Task: estimate the PBEsol result for the band of the antisymmetric Si-Cl stretch of Cl bonded to Si (one mode per cell) at the reacting site before the step O-H* + O-Si(nPr)Cl2* → (O)2Si(nPr)Cl* + HCl (earlier: Si(nPr)Cl3 binds at O-H and loses Cl as HCl) on amorphous SiO2 with 4.1 OH per nm² (1.5 nm² cell) (remark: one small patch, and a learned potential made the glass).
Answer: mean length of the stretching bonds 2.056 Å